crystal & system & method & remark & result \\
\hline
interstitial oxygen in amorphous indium gallium oxide (In:Ga = 1:5) & site that forms a peroxide in charge state 0, with O–Ga bond lengths of 1.91 and 2.07 Å for one O and 1.98 and 2.29 Å for the other, EF at the CBM, referenced to ½O2 & HSE06 (relaxed in HSE06) & a learned potential made the glass; not checked against measurements, and a related check on crystals missed; one site in one model & formation energy in charge state 0 1.22 eV; formation energy in charge state -1 0.34 eV; formation energy in charge state -2 -1.08 eV \\
SiCl2SiCl3 adsorbate on NiSi2(111), Si-terminated & - & rev-vdW-DF2 & this method missed its lab check & formation energy referenced to gas-phase HCl, SiH4 and H2 -5.01 eV \\
CF2 on Rh(211) & - & RPBE//rev-vdW-DF2 & the same calculation in rev-vdW-DF2 missed its lab check & formation energy referenced to gas-phase HF, CH4 and H2 2.20 eV \\
SiH adsorbed on Ni-terminated δ-Ni2Si(100) (axes b < a < c) & - & r2SCAN+rVV10//rev-vdW-DF2 & the same calculation in rev-vdW-DF2 missed its lab check & formation energy relative to SiH4(g) and H2(g) -1.07 eV \\